## exchange reaction RuCl4(g) + GeH4(g) → RuHCl3(g) + GeH3Cl(g)
ωB97X-D3(BJ) results
remark: a ground state's spin is unsure
Ru-H distance (new bond in the first product): 1.52 Å
Ru-H Mayer bond order (new bond in the first product): 0.95
Hirshfeld charge on the Ru in the first product: 0.44 e

## the gas-phase ligand exchange Ru(Me-amd)2(CO)2 + SiH(CH3)3 → RuH(Me-amd)(CO)2 + Si(CH3)3(N(C(CH3)(NCH3))(CH3)), Me-amd: N,N'-dimethylacetamidinate
ωB97X-V results
Ru-H distance (new bond in the first product): 1.54 Å
Ru-H Mayer bond order (new bond in the first product): 0.95
Hirshfeld charge on the Ru in the first product: 0.34 e